{"formula": "monoclinic AgKCsSb", "sg": "#11", "xc": "HSE06", "minimum distance from Cs to its nearest neighbors [Å]": 3.811, "maximum distance from Cs to its first-shell neighbors [Å]": 4.250}
{"formula": "monoclinic ordered Cs0.2K0.8H", "sg": "#12", "xc": "r2SCAN", "minimum distance from Cs to its nearest neighbors [Å]": 3.047, "maximum distance from Cs to its first-shell neighbors [Å]": 3.077}
{"formula": "monoclinic MoCs2O2S2", "sg": "#15", "xc": "r2SCAN", "minimum distance from Cs to its nearest neighbors [Å]": 3.068, "maximum distance from Cs to its first-shell neighbors [Å]": 3.128}
{"formula": "monoclinic Cd2Cs2SPo2", "sg": "#12", "xc": "HSE06", "minimum distance from Cs to its nearest neighbors [Å]": 3.442, "maximum distance from Cs to its first-shell neighbors [Å]": 3.442}